First-principles data

1. (100)-oriented ThCr2Si2-type ErFe₂Ge₂ surface, film thickness 5.9 Å: DFT (PBEsol) (remark: doubtful) surface energy 1.83 J/m2
2. AuCu2Zn [Pmmm]: r2SCAN+SOC density of states within about 0.2 eV of the Fermi level 0.266 states/eV per atom, mean Fermi velocity 10.15 10⁵ m/s
3. (110)-oriented Ru₄AuAl₅ surface [P4/mmm], film thickness 6.4 Å: r2SCAN meta-GGA density of states within about 0.2 eV of the Fermi level 0.687 states/eV per atom
4. V₅RuSi₂ [P-4m2], neutral vacant Ru site, 32-atom cell, chemical potentials of the pure elements: optB86b-vdW (remark: doubtful: it includes the strain energy of another functional's geometry) formation energy 3.59 eV